## CoNiAl$_{5}$ in Cm, No. 8
PBEsol+DMFT results
largest lasting moment of a d shell in the paramagnet: 0.323 μB
largest instantaneous moment of a d shell: 1.381 μB
mass enhancement of the quasiparticles: 1.455

## YNbAsO in P4/nmm, No. 129, $\mathrm{V_{As}}$ (q = 0) center, 32-atom supercell
PBEsol+DMFT results
largest lasting moment of a d shell in the paramagnet: 0.185 μB
largest instantaneous moment of a d shell: 1.746 μB

## Mg$_{2}$TiIn$_{3}$S$_{8}$ in R$\bar{3}$m, No. 166
PBEsol+DMFT results
largest lasting moment of a d shell in the paramagnet: 0.952 μB
largest instantaneous moment of a d shell: 1.516 μB

## Zr$_{6}$VTe$_{2}$ in P$\bar{6}$2m, No. 189, $\mathrm{Br_{Te}}$ center, doped with 16.7% bromine
PBEsol+DMFT results
largest lasting moment of a d shell in the paramagnet: 0.302 μB
largest instantaneous moment of a d shell: 1.929 μB

## orthorhombic potassium manganese fluoride in Pnma, No. 62
PBEsol+DMFT results
remark: not the ground state
largest lasting moment of a d shell in the paramagnet: 4.915 μB
largest instantaneous moment of a d shell: 4.923 μB

## hexagonal iron germanide
PBEsol+DMFT results
largest lasting moment of a d shell in the paramagnet: 1.019 μB
largest instantaneous moment of a d shell: 1.919 μB

## VW$_{2}$B$_{2}$ in P4/mbm, No. 127
PBEsol+DMFT results
largest lasting moment of a d shell in the paramagnet: 0.160 μB
largest instantaneous moment of a d shell: 1.734 μB

## niobium monoxide in Pm$\bar{3}$m, No. 221, $\mathrm{Gd_{Nb}}$ center, 1 in every 12 substituted
PBEsol+DMFT results
largest lasting moment of a d shell in the paramagnet: 0.123 μB
largest instantaneous moment of a d shell: 1.581 μB

## CrMnRuSb in F-43m, neutral Cr vacancy, 32-atom cell
PBEsol+DMFT results
largest lasting moment of a d shell in the paramagnet: 3.813 μB
largest instantaneous moment of a d shell: 3.922 μB

## Ti$_{2}$Co, (001) thin film, parent-cubic {100} orientation, thickness of about 10 Å, with replacement of the outermost titanium by vanadium
PBEsol+DMFT results
largest lasting moment of a d shell in the paramagnet: 1.836 μB
largest instantaneous moment of a d shell: 2.601 μB
mass enhancement of the quasiparticles: 2.608

## LiRhSe$_{2}$(10$\bar{1}$0) in P$\bar{3}$m1, No. 164, 6.5 Å thick
PBEsol+DMFT results
largest lasting moment of a d shell in the paramagnet: 0.046 μB
largest instantaneous moment of a d shell: 1.194 μB

## diiron boride in I4/mcm, No. 140
PBEsol+DMFT results
largest lasting moment of a d shell in the paramagnet: 0.866 μB
largest instantaneous moment of a d shell: 1.929 μB
mass enhancement of the quasiparticles: 2.110